First-principles data

| Formula | Space group | Functional | E_form [eV per atom] |
|---|---|---|---|
| AgCrS4Zr | Imma, orthorhombic | DFT-r2SCAN | -1.2 |
| Li2Sn(OH)6·2H2O | P2_1/c, monoclinic | r²SCAN+rVV10 | -1.4 |